Computed values

| crystal | symmetry | case | functional | remark | result |
|---|---|---|---|---|---|
| phosphosilicate glass (PSG) with P:Si = 1:8 (Si32P4O74 model) | - | reaction Si-O + HBr → Si-Br + H-O of one molecule with one Si-O bond, one typical bond, r = 1.62 Å, θ(Si–O–Si) = 148°, nearest neighbors of attacked Si: 4 O, of leaving O: 2 Si | r2SCAN+rVV10 | this method missed its lab check on reaction energies; the glass is a bond-switching model | energy of reaction from the separated gas molecule and glass, negative when energetically favored 1.21 eV |
| InP (indium phosphide) | F-43m, no. 216 | under [100] uniaxial compressive stress | RPBE | - | true compressive stress at 0.8% compression 0.43 GPa; true compressive stress at 2% compression 1.06 GPa; true compressive stress at 4% compression 2.02 GPa; true compressive stress at 6% compression 2.85 GPa; true compressive stress at 8% compression 3.62 GPa; true compressive stress at 10% compression 4.27 GPa |
| oxidative addition Ru(C6H6)(g) + CH3OH(g) → RuH(C6H6)(CH3O)(g) | - | - | ωB97X-D3(BJ) | - | Hirshfeld partial charge on Ru in the reaction product 0.35 e |
| amorphous indium gallium zinc oxide with an atomic ratio of In:Ga:Zn = 2:1:3 | - | O atom (bonded to 3 In and 1 Zn at 1.94 to 2.32 Å), defect-free, melt-quenched sample 1 | LAK on r2SCAN geometries | such values missed their lab check; a learned potential made the glass; the sign means little, as η is near 1 | ¹⁷O quadrupolar coupling constant C_Q 2.02 MHz |
| CHCHO on Ni(111) | - | - | optB88-vdW//rev-vdW-DF2 | the same calculation in rev-vdW-DF2 missed its lab check | E_form (ref. CH4(g), H2O(g), H2(g)) 2.33 eV |
| amorphous Si3N4 with 4.3×10¹⁴ cm⁻² NH2 and 4.3×10¹⁴ cm⁻² NH | - | reaction NH2* + phenol → OPh* + NH3, 1.16 nm² surface unit cell, gas-phase pressure of 10 Pa | transition-state theory on ωB97M-V//r2SCAN+rVV10 | r2SCAN+rVV10 missed its lab check on sticking probabilities; its edge-sharing tetrahedra may be unusually reactive; one patch of a glass that a learned potential made; the slab has a lower form; with estimated vibrations | log10 of the net rate per site in s⁻¹ at 150 °C, ignoring competing reactions -4.4; log10 of the net rate per site in s⁻¹ at 250 °C, ignoring competing reactions -3.8; log10 of the net rate per site in s⁻¹ at 350 °C, ignoring competing reactions -3.4; log10 of the net rate per site in s⁻¹ at 450 °C, ignoring competing reactions -3.1 |
| Cl/Si(100)-(2×1) (1 ML, one Cl per dimer atom) | - | surface Si atom (bonded to Cl and 2 Si, and to C of the adsorbate; 1.8 Å below the adsorbate-free surface's top heavy atom; one of 2 alike) beside reacted C2H4 (inserted into a surface Si-Si bond), surface coverage 0.85 nm⁻² | r2SCAN on r2SCAN+rVV10 geometries | other products may be lower | Bader atomic charge q(Si) in the electronic ground state 1.36 e; Bader charge of Si with the core hole (hole charge included) 0.19 e |
| a free-standing (110) film of 5 cation layers cut from rock salt (Fm-3m) ZnO | - | bare | r2SCAN+rVV10 | not checked against measurements; unsure, as the film's gap is nearly or fully closed in r2SCAN+rVV10; rough | ΔE(S→T) 2.4 eV |
| reaction Cu(hfac)2* + O* → Cu(CF3C(O)CC(CF3)O)(hfac)* + OH* on Cu(111) | - | hfac: hexafluoroacetylacetonate | RPBE//rev-vdW-DF2 | - | activation energy E_a (reference: reactants adsorbed separately) 1.37 eV |
| gas-phase reaction InH2(NHMe) → InH + MeNH2 | - | - | transition-state theory on CCSD(T)//PBE0-D3(BJ) | not checked against measurements | log10 k∞ (s⁻¹) at 200 °C -8.1; log10 k∞ (s⁻¹) at 300 °C -4.3; log10 k∞ (s⁻¹) at 400 °C -1.7 |
| one added water molecule (whole or as two hydroxyls) in amorphous In-Zn oxide (In:Zn = 1:5) | - | at a site beside a void where it rests at charge 0 as two hydroxyls, with O bonded to Zn at 1.94 Å, Zn at 2.08 Å, Zn at 2.12 Å, and O bonded to Zn at 1.95 Å, Zn at 1.99 Å, Zn at 2.44 Å | HISS | a learned potential made the glass; not checked against measurements, and a related check on crystals missed; one site in one model; includes a lasting rearrangement of the glass | relative energy of the two-OH form (intact molecule taken as zero) -1.14 eV |
| hydroxylated m-HfO2(-111) (2.3 terminal OH nm⁻², 2.3 bridging OH nm⁻²) | - | reaction O-H* + HfI4 → O-HfI3* + HI (first ligand exchange), 1.31 nm² simulation cell | transition-state theory on r2SCAN+rVV10 | this method missed its lab check on barriers; a higher saddle may lie on the way; a lower path may exist; other bonds change too; the products lie above the transition state | common logarithm of the rate constant in s⁻¹ for the adsorbed reactant to cross the barrier at 100 °C -0.7; common logarithm of the rate constant in s⁻¹ for the adsorbed reactant to cross the barrier at 200 °C 2.2; common logarithm of the rate constant in s⁻¹ for the adsorbed reactant to cross the barrier at 300 °C 4.0; common logarithm of the rate constant in s⁻¹ for the adsorbed reactant to cross the barrier at 400 °C 5.4 |
| dissociative electron ionisation of an isolated TaCl5(AsH3) molecule into TaCl4(AsH3)⁺, atomic chlorine and 2 outgoing electrons | - | - | ωB97M-V//ωB97X-D3(BJ) | not checked against measurements | E_th (thermochemical, 0 K) 10.51 eV |
| gaseous Si(NMe2)3(OEt)⁺ | - | doublet, cation of: tris(dimethylamino)(ethoxy)silane | ωB97X-D3(BJ) | - | Hirshfeld partial charge on silicon 0.52 e; minimum Hirshfeld fragment charge q(NMe₂) of one dimethylamido ligand 0.02 e; most positive Hirshfeld (stockholder) charge on a coordinated N(CH₃)₂ group 0.32 e; Hirshfeld charge of the OEt ligand -0.04 e; Si Hirshfeld spin population 0.01; minimum Hirshfeld spin population on a single dimethylamido ligand 0.00 |
| pseudomorphic Os on monolayer h-BN | - | - | r2SCAN+rVV10 | this method missed its lab check on wetting | incremental formation energy per atom of layer 1 vs. unstrained bulk metal (negative values indicate wetting) 2.63 eV; formation energy per atom of monolayer 2 relative to the unstrained bulk metal 0.57 eV; formation energy per atom of monolayer 3 relative to the unstrained bulk metal 0.97 eV; change in surface energy on adding the first monolayer, relative to the bulk metal 7.78 J/m2; first-layer binding energy per atom with respect to isolated gas-phase atoms (positive if bound) 5.94 eV |
| one Re atom on free-standing monolayer 1H-TaS2 with one Ta vacancy | - | where it lands | rev-vdW-DF2 | - | Bader charge on the Re atom 0.91 e; Re magnetic moment (Hirshfeld) 0.00 μ_B; net spin magnetization 0 μ_B; minimum Re–S distance 2.19 angstrom |
| H at an interstitial site in amorphous InGaZnO4 formed by cooling at 270 K/ps | - | - | HSE06 (relaxed in HSE06) | a learned potential made the glass; not checked against measurements; the RPA puts such levels lower in energy; some of its traps are shallow in r2SCAN, and may ionise in a larger cell | standard deviation among sites of the thermodynamic charge transition level (+1/-1) 0.22 eV; standard deviation of the (+1/-1) charge transition level over sites, after any downhill hop in each charge state 0.21 eV |
| free-standing (101)-oriented anatase TiO2 film (I41/amd, 4 cation layers thick) | - | 2×1 slab, coverage of 4 HF per 39 Å² on each face | r2SCAN on r2SCAN+rVV10 geometries | not checked against measurements; some molecules are loosely bound and turn easily; sensitive to the arrangement of H | absolute vacuum-level difference between the two surfaces 0.47 eV |
| stack of HfO2 (monoclinic, (010) orientation) between TiN(001) electrodes with its oxygen content raised by 3.7 atoms/nm² | - | O atom (bonded to 1 Ti at 1.81 Å and 1 Hf at 1.97 Å with an angle of 122°; 2.5 Å from the defect's centre; 1.9 Å into the monoclinic HfO2(010) from the electrode's outer plane) at interstitial F (2.6 Å into the monoclinic HfO2(010) from the electrode's outer plane) in a stack | PBEsol ΔSCF on r2SCAN geometries | atoms' shifts narrowly missed their lab check; one small model of the interface; includes a wider rearrangement of the stack; the shift's zero is unsure by a few tenths of an eV | O 1s binding energy shift referenced to the average in defect-free monoclinic HfO2(010) at 3–5.5 Å from the metal -1.02 eV; initial-state term of ΔE_B(O 1s) relative to the mean E_B at 3–5.5 Å from the metal in defect-free monoclinic HfO2(010) -0.29 eV; final-state contribution to the O 1s core-level shift relative to the average line 3 to 5.5 Å from the metal in defect-free monoclinic HfO2(010) -0.73 eV |
| ZnBr2 (zinc bromide) | I41/acd, no. 142 | - | optB88-vdW//rev-vdW-DF2 | not checked against measurements | formation energy per atom (from solid Zn and Br₂ gas) -1.15 eV per atom |
| amorphous Ta50N32O18 with one Ta atom replaced by Cu | - | average over sites | r²SCAN | a learned potential made the glass | Bader charge on the Cu atom -0.03 e; atoms-in-molecules (AIM) volume of Cu 12.7 Å³; Cu magnetic moment 0.0 μ_B; shortest Cu–X distance (X = any atom) 2.03 angstrom |
| polar orthorhombic (Pca21) HfO2 with Sc on 3.12% of the cation sites and Nb on 3.12% of the cation sites | - | stress-free boundary conditions, one quasirandom Hf30ScNbO64 simulation cell, whole-cell polarization switching that swaps polar and spacer layers | LDA | the same calculation in r2SCAN+rVV10 missed its lab check; another path to the same state is lower; real films switch at far lower fields | intrinsic E_c from the steepest slope of the path (forward) 20.9 MV/cm; E_c,int from the path's maximum slope, backward direction 21.0 MV/cm |
| beta-Ga2O3 | C2/m | Tc on Ga's site, on the Ga site with 4 O neighbours at a mean 1.84 Å, net spin 1 μB at charge +3 and 2 μB at charge +2, in a metastable form at charge +2 | DD-r2SCAN | - | (2+/3+) triple donor level above the valence band 1.46 eV; (2+/3+) triple donor level below the conduction band 4.08 eV |
| amorphous indium gallium zinc oxide with an atomic ratio of In:Ga:Zn = 3:1:2 | - | O atom (bonded to 1 In and 2 Ga; to 1 In, 2 Ga and 1 Zn without the defect; 1.84 Å from the defect) at interstitial H (charge +1; as a hydroxyl; nearest metals Zn at 2.2 Å, Ga at 2.5 Å, Ga at 2.8 Å, Zn at 2.8 Å and In at 3.0 Å) | r²SCAN | such values missed their lab check; a learned potential made the glass | ¹⁷O quadrupolar coupling constant C_Q 4.32 MHz; EFG tensor asymmetry 0.71 |